Simulation summary

At the r2SCAN meta-GGA level, tetragonal TaCo2Al5 in I4/mmm shows a root-mean-square Fermi speed ⟨v_F²⟩^(1/2) of 3.61 10⁵ m/s, a plasma energy along the a direction of 1.74 eV, a plasma frequency along the b axis of 1.74 eV and a Drude plasma frequency for E ∥ c of 2.00 eV.
At the HSE06+D3 level, trigonal Cs3Hg2MnCl9 in P-3m1 shows a ΔHf of -1.62 eV per atom.
According to r2SCAN meta-GGA, orthorhombic GdFe2GeC in Cmcm has a ρ of 8.15 g/cm^3, a decomposition energy (negative if stable) of 32 meV/atom, a cohesion energy of 5.31 eV per atom and a Fermi-level density of states of 0.28 per eV per atom.
At the r2SCAN meta-GGA level, orthorhombic YCu4Si2 in Cmmm shows a ρ of 6.55 g/cm^3, a decomposition energy (negative if stable) of 35 meV/atom, a cohesion energy of 4.56 eV per atom and a Fermi-level density of states of 0.27 per eV per atom.
At the r2SCAN meta-GGA level, triclinic Sr7MgMn4Sb4O24 in P1 shows a ρ of 5.78 g/cm^3, a decomposition energy (negative if stable) of 43 meV/atom and a cohesion energy of 5.06 eV per atom.
At the r2SCAN meta-GGA level, tetragonal CeAu4Zn2(1 1 0) in I4/mmm shows a non-dissociative H2O adsorption energy with the r2SCAN functional of -0.92 eV.
At the r2SCAN+rVV10 level, beta-antimony(III) bromide(1 0 0) shows a surface energy per unit area of 0.15 J m-2.
At the r2SCAN meta-GGA level, orthorhombic sodium tellurate(VI) in Pbcn shows a theoretical Eg (direct) of 2.81 eV and a theoretical E_gap with SO coupling of 2.82 eV.